Computed values

With r2SCAN+rVV10, we obtain for the reaction O-H* + HfCp(NMe2)3 → O-Hf(NMe2)3* + CpH (HfCp(NMe2)3 = (cyclopentadienyl)tris(dimethylamido)hafnium) on hydroxylated monoclinic HfO2(-111), with 2.3 terminal OH and 2.3 bridging OH per nm² (1.31 nm² cell) (remark: not checked against measurements) a reaction energy including product desorption, relative to the separated reactants of -1.71 eV.